First-principles data

## orthorhombic BaCd₂ (Imma), r2SCAN-optimized geometry with lattice parameters a < b < c
r2SCAN + Boltzmann transport with a constant mean free path results
remark: not checked against measurements
transverse Lorentz-force magnetoresistance Δρ/ρ (mean over three axes, B × MFP = 100 T nm): 4.8 %
transverse Lorentz-force magnetoresistance Δρ/ρ (mean over three axes, B × MFP = 1000 T nm): 93 %
orbital contribution to the longitudinal magnetoresistance at Bλ = 100 T nm, averaged over x, y and z: 2.4 %
orbital contribution to the longitudinal magnetoresistance at Bλ = 1000 T nm, averaged over x, y and z: 29 %

## B2 AuCd, geometry optimized at the r²SCAN level
r2SCAN + Boltzmann transport with a constant mean free path results
remark: not checked against measurements; the lattice has imaginary phonons at 295 K in one or more functionals
transverse Lorentz-force magnetoresistance Δρ/ρ (mean over three axes, B × MFP = 100 T nm): 0.44 %
transverse Lorentz-force magnetoresistance Δρ/ρ (mean over three axes, B × MFP = 1000 T nm): 17 %
orbital contribution to the longitudinal magnetoresistance at Bλ = 100 T nm, averaged over x, y and z: 0.18 %
orbital contribution to the longitudinal magnetoresistance at Bλ = 1000 T nm, averaged over x, y and z: 6.5 %

## orthorhombic ZrPtGe (Pnma), r2SCAN-optimized geometry with lattice parameters b < a < c
HSE06 + Boltzmann transport with a constant mean free path results
remark: not checked against measurements; its Fermi surface is small, so slight doping could change this greatly
transverse Lorentz-force magnetoresistance Δρ/ρ (mean over three axes, B × MFP = 100 T nm): 5.8 %
transverse Lorentz-force magnetoresistance Δρ/ρ (mean over three axes, B × MFP = 1000 T nm): 200 %
orbital contribution to the longitudinal magnetoresistance at Bλ = 100 T nm, averaged over x, y and z: 1.1 %
orbital contribution to the longitudinal magnetoresistance at Bλ = 1000 T nm, averaged over x, y and z: 17 %

## tetragonal SrCu₂Si₂ (I4/mmm), geometry optimized at the r²SCAN level
PBEsol + Boltzmann transport with a constant mean free path results
remark: not checked against measurements
transverse Lorentz-force magnetoresistance Δρ/ρ (mean over three axes, B × MFP = 100 T nm): 0.49 %
transverse Lorentz-force magnetoresistance Δρ/ρ (mean over three axes, B × MFP = 1000 T nm): 19 %
orbital contribution to the longitudinal magnetoresistance at Bλ = 100 T nm, averaged over x, y and z: 0.18 %
orbital contribution to the longitudinal magnetoresistance at Bλ = 1000 T nm, averaged over x, y and z: 8.2 %

## tetragonal LaRu₂P₂ (I4/mmm), geometry optimized at the r²SCAN level
r2SCAN + Boltzmann transport with a constant mean free path results
remark: not checked against measurements
transverse Lorentz-force magnetoresistance Δρ/ρ (mean over three axes, B × MFP = 100 T nm): 0.38 %
transverse Lorentz-force magnetoresistance Δρ/ρ (mean over three axes, B × MFP = 1000 T nm): 16 %
orbital contribution to the longitudinal magnetoresistance at Bλ = 100 T nm, averaged over x, y and z: 0.18 %
orbital contribution to the longitudinal magnetoresistance at Bλ = 1000 T nm, averaged over x, y and z: 8.3 %

## orthorhombic Nb₃B₄ (Immm), r2SCAN-optimized geometry with lattice parameters a < b < c
HSE06 + Boltzmann transport with a constant mean free path results
remark: not checked against measurements
transverse Lorentz-force magnetoresistance Δρ/ρ (mean over three axes, B × MFP = 100 T nm): 1.7 %
transverse Lorentz-force magnetoresistance Δρ/ρ (mean over three axes, B × MFP = 1000 T nm): 39 %
orbital contribution to the longitudinal magnetoresistance at Bλ = 100 T nm, averaged over x, y and z: 0.96 %
orbital contribution to the longitudinal magnetoresistance at Bλ = 1000 T nm, averaged over x, y and z: 18 %

## orthorhombic LaNi₅P₃ (Cmcm), r²SCAN geometry, a < c < b setting
r2SCAN + Boltzmann transport with a constant mean free path results
remark: not checked against measurements
transverse Lorentz-force magnetoresistance Δρ/ρ (mean over three axes, B × MFP = 100 T nm): 2.3 %
transverse Lorentz-force magnetoresistance Δρ/ρ (mean over three axes, B × MFP = 1000 T nm): 44 %
orbital contribution to the longitudinal magnetoresistance at Bλ = 100 T nm, averaged over x, y and z: 0.90 %
orbital contribution to the longitudinal magnetoresistance at Bλ = 1000 T nm, averaged over x, y and z: 13 %

## LaAl4 (I4/mmm), r2SCAN structure
LAK + Boltzmann transport with a constant mean free path results
remark: not checked against measurements
transverse Lorentz-force magnetoresistance Δρ/ρ (mean over three axes, B × MFP = 100 T nm): 1.6 %
transverse Lorentz-force magnetoresistance Δρ/ρ (mean over three axes, B × MFP = 1000 T nm): 37 %
orbital contribution to the longitudinal magnetoresistance at Bλ = 100 T nm, averaged over x, y and z: 0.69 %
orbital contribution to the longitudinal magnetoresistance at Bλ = 1000 T nm, averaged over x, y and z: 14 %